First-principles data

PdPtTe<sub>2</sub>Se<sub>2</sub> (No. 14) by sX-LDA => calculated energy gap 0.00 eV
Ba2P (Cmce), S substituting for P, 1 in 8 by PET-OMat-S (machine-learned potential) => substitution energy -1.45 eV
ordered Hf<sub>0.5</sub>Ti<sub>1.5</sub>CAs (No. 156) by GGA-PBEsol => volume 13.5 Å³ per atom
(110)-oriented RhNb surface (No. 51), 3.7 Å film by GGA-PBEsol => density of states within about 0.2 eV of the Fermi energy 0.849 states/eV per atom
In<sub>5</sub>Co<sub>2</sub>Zr<sub>2</sub>Hf<sub>2</sub> (No. 10), Zr<sub>Co</sub><sup>0</sup>, 33-atom cell by r²SCAN => mean radial shift ⟨Δr⟩ of the defect's first neighbours (negative if inward) 0.133 Å, maximum host-atom displacement 0.197 Å
Zn<sub>2</sub>Ni<sub>3</sub>Zr (No. 164), In<sub>Zn</sub> (next to 8 Ni), 6.25% In by HSE06 => density of states within about 0.4 eV of the Fermi energy 0.486 states/eV per atom
Ag<sub>2</sub>Au<sub>10</sub>Ca (No. 2) by HSE06 (remark: doubtful) => density of states within about 0.4 eV of the Fermi energy 0.214 states/eV per atom
orthorhombic silicon(IV) selenide, Ir<sub>Si</sub>, 1 in 12 by HSE06+D3(BJ) => calculated E<sub>LUMO</sub> − E<sub>HOMO</sub> 1.150 eV, M<sub>tot</sub> per cell 1 μB, maximum site-projected spin moment 0.450 μB
Sn<sub>3</sub>Pd<sub>7</sub>Mn<sub>2</sub> (No. 139), Va<sub>Pd</sub><sup>0</sup> (next to 8 Pd and 6 Sn), 24-atom cell by r²SCAN => density of states within about 0.4 eV of the Fermi energy 0.416 states/eV per atom, spin polarization around the Fermi energy -8.32 %, M<sub>tot</sub> per cell 17.74 μB, maximum site-projected spin moment 4.305 μB
(110)-oriented Ga<sub>4</sub>CuCo<sub>5</sub> surface (No. 123), 8.0 Å film by BEEF-vdW => density of states within about 0.2 eV of the Fermi energy 0.982 states/eV per atom, spin polarization around the Fermi energy -48.93 %, maximum site-projected spin moment 1.406 μB
C11b PdTi<sub>2</sub>, Al<sub>Ti</sub>, 1 in 18 by GGA-PBEsol => density of states within about 0.4 eV of the Fermi energy 0.801 states/eV per atom
NbK<sub>2</sub>Cl<sub>2</sub>Br<sub>4</sub> (No. 12) by GGA-PBEsol => density of states within about 0.2 eV of the Fermi energy 1.001 states/eV per atom
CoIr<sub>5</sub>NiRu<sub>5</sub> (No. 44) by PBEsol+DMFT => largest long-lived d-shell local moment in the paramagnetic state 0.585 μB, largest instantaneous d-shell magnetic moment 1.617 μB, quasiparticle mass renormalization 1.308
Ca2PbBr6, neutral Pb-on-Ca antisite in a sheet, 27-atom cell by HSE06 => conduction band minimum below the vacuum level 3.32 eV
PtSeTe (No. 12), Sb<sub>Se</sub> (site 2 of 2), 1 in 12 by TM => density of states within about 0.4 eV of the Fermi energy 0.319 states/eV per atom
MoLaN<sub>2</sub> (No. 123) by SOGGA => density of states within about 0.4 eV of the Fermi energy 0.338 states/eV per atom